Simulation summary

second transition state in the aqueous cleavage of the Ge-O bond of Ge(OH)F2-OSiH3 (a cluster model of SiGe's oxide) by acid hydrolysis with H3O⁺, 3 further explicit waters, etchant at 1 mol/L, associative path; at this point: 2 H transfers by B3LYP-D4/C-PCM -> Ge-O distance (bond to the leaving group) 1.769 Å, magnitude of the imaginary frequency 621 cm-1
intermediate in the aqueous cleavage of the Ge-O bond of GeH(GeH3)2-OH (a cluster model of germanium) by OH⁻, 3 further explicit waters, etchant at 1 mol/L, associative path; at this point: adduct by B3LYP-D4/C-PCM -> Ge-O distance (bond to the leaving group) 2.065 Å
the transition state of the gas-phase ligand exchange Rh(C2H4)2(acac) + GeH4 → RhH(C2H4)2 + GeH3OC(CH3)(CHC(CH3)(O)), singlet path, step 1 of 2; acac: acetylacetonate by ωB97X-D3(BJ) -> Ge-O distance (bond that the reaction forms) 3.03 Å, Ge-O Mayer bond order (bond that the reaction forms) 0.00
fourth transition state in the aqueous cleavage of the Ge-O bond of GeF3-OSi(OH)3 (a cluster model of a silicate of Ge) by OH⁻, 3 further explicit waters, etchant at 1 mol/L, associative path; at this point: 2 H transfers by B3LYP-D4/C-PCM -> Ge-O distance (bond to the leaving group) 1.877 Å, magnitude of the imaginary frequency 608 cm-1